DFT results

crystal & case & functional & remark & activation barrier from the adsorbed reactant [eV] \\
\hline
dissociation of adsorbed Si$_{2}$H$_{6}$ into 2 adsorbed SiH$_{3}$ on the Si-terminated NbSi$_{2}$(10-12) surface precovered with 13.7 Si per nm² & A = 1.53 nm² & RPBE//rev-vdW-DF2 & the layer has a lower arrangement that the search missed; the reactant is unbound in this method, so this means little & 1.16 \\
cyclo[C(CH$_{3}$)(SiCl)CHCHCHCH]* dissociating to (MeCp)* + SiCl* on the silicon-terminated ZrSi$_{2}$(021) surface (axes c < a < b) & - & RPBE//rev-vdW-DF2 & - & 0.20 \\